Computed values

## Sr2H3B5O11 in #5, neutral vacant boron site (site 1 of 3), 42-site supercell
PBEsol results
total spin magnetic moment of the cell: 3 μB
highest spin magnetic moment among all atomic sites: 0.501 μB

## WAg in #67
PBEsol results
average volume per atom: 16.1 Å3/atom

## FeCo4Ni in #156, (11-20) facet, 7.4 Å thick layer
PBEsol results
magnetic moment: 1.68 μ_B/atom

## La3Ru in #62
optPBE-vdW results
mean density of states in a window of roughly ±0.4 eV centred on E_F: 1.173 states/eV per atom